Simulation summary

* Li2MnGeBr6 (space group R3): r2SCAN+U+rVV10 E_f -1.2 eV/atom
* C10H12N2O6SZn (space group C2/c, no. 15): r2SCAN+rVV10 n(N 2p) per atom summed over filled states 3.6, occupied N 2p band center relative to the valence band maximum -4.22 eV, n(H 1s) per atom summed over filled states 0.6, occupied H 1s band center relative to the valence band maximum -5.95 eV, n(Zn 3d) per atom summed over filled states 10, occupied Zn 3d band center relative to the valence band maximum -3.86 eV
* Hf3Fe2Zn3 (space group P-62m, no. 189): r2SCAN (remark: metallic, and in good metals electrons carry most of the heat) bulk/shear modulus ratio 2.02, longitudinal wave velocity 4.30 km s⁻¹, transverse wave speed cT 2.35 km s⁻¹, mean sound speed 2.62 km s⁻¹, Debye temperature 306 K, minimum lattice thermal conductivity κ_min 0.77 W m⁻¹ K⁻¹
* CaAgGa2Al2 (space group P-3m1, no. 164): r2SCAN intensity reflection coefficient at 450 nm 61 %, intensity reflection coefficient at 550 nm 61 %, intensity reflection coefficient at 633 nm 58 %, intensity reflection coefficient at 650 nm 58 %
* ThCr2Si2-type SrCo2P2 (space group I4/mmm): r2SCAN imaginary dielectric function ε2 (interband only) at 3 eV 5.7, imaginary dielectric function ε2 (interband only) at 5 eV 8.0
* KMgTiBr6 (space group Cc): r2SCAN+U+rVV10 E_f -1.6 eV/atom
* Ba2Au2In3 (space group C2/m): r2SCAN plasma energy 3.77 eV, root-mean-square Fermi velocity 5.19 ×10⁵ m/s, ρλ 19.8 ×10⁻¹⁶ Ω m², minimum plasma frequency 2.98 eV, largest intraband plasma frequency 4.24 eV, ρ0λ along the best axis 17.1 ×10⁻¹⁶ Ω m²
* Y4Fe4Al (space group C2/m): r2SCAN highest spin moment in any atom-centred sphere 2.58 Bohr magnetons
* Ag2CdZn3Ga2S8 (space group P1, no. 1): r2SCAN ⟨q_Bader⟩(Ag) 0.43 e, ⟨q_Bader⟩(Cd) 0.95 e, ⟨q_Bader⟩(Zn) 0.98 e, ⟨q_Bader⟩(Ga) 1.34 e, ⟨q_Bader⟩(S) -0.93 e
* HfZr6Ti2 (space group P6/mmm, no. 191): r2SCAN n(Hf 5d) per atom summed over filled states 2.8, mean energy of the filled hafnium 5d states measured from the Fermi level -1.75 eV, n(Zr 4d) per atom summed over filled states 3.3, mean energy of the filled zirconium 4d states measured from the Fermi level -1.57 eV, n(Ti 3d) per atom summed over filled states 2.6, mean energy of the filled titanium 3d states measured from the Fermi level -1.34 eV
* Co3Se4O10Cl2 (space group C2/m): r2SCAN+U elastic stiffness C44 28.6 GPa, elastic stiffness C55 27.2 GPa, elastic stiffness C66 21.3 GPa, elastic stiffness C15 5.4 GPa, elastic stiffness C25 6.3 GPa, elastic stiffness C35 10.4 GPa
* Bi25O38 (space group P1, no. 1): r2SCAN n(Bi 6s) per atom summed over filled states 1.7, occupied Bi 6s band center relative to the valence band maximum -8.79 eV, n(Bi 6p) per atom summed over filled states 1.4, occupied Bi 6p band center relative to the valence band maximum -3.93 eV, n(O 2p) per atom summed over filled states 5.0, occupied O 2p band center relative to the valence band maximum -2.95 eV